DFT results

Q: What does r2SCAN meta-GGA give for a Ga atom (neighbours O at 1.85, 1.88 and 1.92 Å; H at 1.93 Å; nearest metal Ga at 2.59 Å; 1.86 Å from the defect) with the most spin in its sphere at an O vacancy holding one H (charge 0; as H on metal; the missing O was bonded to 3 Ga; nearest metals Ga at 1.7 Å, Ga at 1.9 Å, Ga at 2.2 Å, Ga at 3.0 Å and Zn at 3.4 Å) in non-crystalline InGaZnO4 formed by cooling at 3 kelvin per picosecond (remark: a learned potential made the glass; this form is never the stable one in HSE06)?
A: The net s spin on the atom (in its PAW sphere) is 0.071 electrons, the net p spin on the atom (in its PAW sphere) is 0.071 electrons and the net d spin on the atom (in its PAW sphere) is 0.013 electrons.